DFT results

formula & symmetry & method & shortest distance from Ta to its first shell of neighbours [Å] & longest distance from Ta to its first shell of neighbours [Å] \\
\hline
M'-type lutetium tantalate & - & r²SCAN & 1.869 & 2.200 \\
Ta5Ru & C2/m & r²SCAN & 2.771 & 3.310 \\
monoclinic Ti$_2$TaW$_5$ & C2/m & r²SCAN & 2.721 & 2.764 \\
B-tantalum pentoxide & - & r²SCAN & 1.837 & 2.154 \\
monoclinic Ta$_2$NbCN$_2$ & Pm & r²SCAN & 2.030 & 2.186 \\